Calculated properties

When an O atom (bonded to 2 In and 1 Ga; 3.14 Å from the defect) at interstitial H (charge -1; as a hydroxyl; nearest metals Zn at 2.4 Å, In at 2.6 Å, In at 3.0 Å, Ga at 3.2 Å and Ga at 3.2 Å) in amorphous InGaZnO4 of low density (5.24 g/cm³) is calculated with LAK on r2SCAN geometries (remark: such values missed their lab check; a learned potential made the glass; metals trap two of the electrons, and in HSE06 such forms are almost never as stable as charge +1; includes a lasting rearrangement of the glass), the quadrupole coupling C_Q of ¹⁷O is 4.26 MHz. When an O atom (bonded to 2 In and 1 Ga at 1.80 to 2.21 Å) in amorphous mixed oxide of indium, gallium and zinc in the atomic proportions 2:1:1 (defect-free, melt-quenched sample 5) is calculated with r2SCAN with semicore states (remark: such values missed their lab check; a learned potential made the glass), the quadrupole coupling C_Q of ¹⁷O is 5.09 MHz. We ran r2SCAN meta-GGA on an O atom (bonded to 2 Ga and 2 Zn at 1.87 to 2.03 Å) in amorphous mixed oxide of indium, gallium and zinc in the atomic proportions 1:1:2 (defect-free, melt-quenched sample 1) (remark: such values missed their lab check; a learned potential made the glass) and found that its quadrupole coupling C_Q of ¹⁷O is 3.37 MHz and its field-gradient asymmetry η is 0.80. We ran r2SCAN with semicore states on an O atom (bonded to 2 Ga and 1 Zn at 1.84 to 1.96 Å) in amorphous In-Ga-Zn oxide (In:Ga:Zn = 1:1:4) (defect-free, quenched sample 1) (remark: such values missed their lab check; a learned potential made the glass) and found that its quadrupole coupling C_Q of ¹⁷O is 5.47 MHz. We ran r2SCAN meta-GGA on an O atom (bonded to 2 In and 1 Ga; 3.45 Å from the defect) at an O vacancy holding one H (charge +1; as H on metal; the missing O was bonded to 1 In and 2 Ga; nearest metals Ga at 1.8 Å, In at 1.9 Å, Ga at 2.2 Å, Ga at 3.6 Å and Ga at 3.7 Å) in amorphous mixed oxide of indium, gallium and zinc in the atomic proportions 1:2:1 (remark: such values missed their lab check; a learned potential made the glass; includes a lasting rearrangement of the glass) and found that its quadrupole coupling C_Q of ¹⁷O is 5.02 MHz and its field-gradient asymmetry η is 0.64. We ran LAK on r2SCAN geometries on an O atom (bonded to 3 Ga at 1.79 to 2.22 Å) in amorphous Ga2O3 (defect-free, quenched sample 2) (remark: such values missed their lab check; a learned potential made the glass) and found that its quadrupole coupling C_Q of ¹⁷O is 5.33 MHz. We ran r2SCAN with semicore states on an O atom (bonded to 2 In, 1 Ga and 1 Zn at 1.94 to 2.22 Å) in amorphous mixed oxide of indium, gallium and zinc in the atomic proportions 2:2:1 (defect-free, melt-quenched sample 8) (remark: such values missed their lab check; a learned potential made the glass) and found that its quadrupole coupling C_Q of ¹⁷O is 1.29 MHz.